Computed values

formula  symmetry  case  method  remark  result
ScAg3Zn8  P3m1  -  vdW-DF2  -  DOS within ~0.4 eV of EF 0.387 states/eV per atom
BaPdBiSb  P2_1/m, #11  neutral native Pd interstitial (Pd_i), simulation box of 32 atoms  optPBE-vdW  -  DOS within ~0.4 eV of EF 0.401 states/eV per atom
BaCo2Ga3  Cmcm, #63  neutral Ga vacancy (V_Ga) (7-fold site), simulation box of 24 atoms  r²SCAN  -  DOS within ~0.4 eV of EF 0.572 states/eV per atom; near-EF spin polarization -21.80 %; total spin magnetic moment of the cell 9.566 μB; maximum site-projected spin moment 1.624 μB
Ag5Cu4  R3  Li substituting for Ag (site 1 of 3), 1 in 20  r²SCAN  -  DOS within ~0.4 eV of EF 0.273 states/eV per atom
Ta3NbV6Si6  Amm2, #38  -  HSE  -  DOS within ~0.4 eV of EF 0.430 states/eV per atom
Mg12In3Bi  P4/mmm, #123  neutral Bi-on-Mg antisite (Bi_Mg) (site 5 of 5), simulation box of 32 atoms  LDA  doubtful  DOS within ~0.4 eV of EF 0.367 states/eV per atom
Nb5Si2P  Fmmm  neutral P-on-Si antisite, 32-atom cell  r²SCAN  -  DOS within ~0.4 eV of EF 0.507 states/eV per atom
Y5Hf3As8  R-3m, #166  substitutional P impurity at the As site (P_As) (next to 3 Hf and 3 Y), on 1 of 16 sublattice sites  r²SCAN  -  DOS within ~0.4 eV of EF 0.299 states/eV per atom
AgCu4In  F-43m, #216  neutral Cu-on-Ag antisite (Cu_Ag), simulation box of 24 atoms  BLYP  -  DOS within ~0.4 eV of EF 0.330 states/eV per atom
Yb8AlPt7Bi8  Fmm2, #42  two dopants in close proximity  r²SCAN  doubtful  DOS within ~0.4 eV of EF 5.441 states/eV per atom; pair interaction energy (negative = attractive) 0.131 eV
TiCo7  Fm-3m, #225  -  r²SCAN  doubtful  DOS within ~0.4 eV of EF 0.640 states/eV per atom; near-EF spin polarization -59.79 %; maximum site-projected spin moment 2.022 μB
C49 HfSi2  Cmcm, #63  substitutional Pb impurity at the Si site (Pb_Si) (next to 4 Hf and 4 Si), 5% Pb doping  r²SCAN  -  DOS within ~0.4 eV of EF 0.256 states/eV per atom
Ca2Pt5P2  P4/mmm, #123  substitutional Y impurity at the Ca site (Y_Ca) (16-fold site), on 1 of 8 sublattice sites  r²SCAN  -  DOS within ~0.4 eV of EF 0.289 states/eV per atom
La2Pd3AuP4  P-4m2, #115  neutral P-on-Au antisite (P_Au), simulation box of 40 atoms  vdW-DF3-opt2  -  DOS within ~0.4 eV of EF 0.354 states/eV per atom
NbAgIn2  P4/mmm, #123  -  HISS  -  DOS within ~0.4 eV of EF 0.209 states/eV per atom
MnPdNi4  F-43m, #216  neutral interstitial N atom (N_i), simulation box of 24 atoms  optB88-vdW  -  DOS within ~0.4 eV of EF 1.217 states/eV per atom; near-EF spin polarization -13.14 %; maximum site-projected spin moment 3.603 μB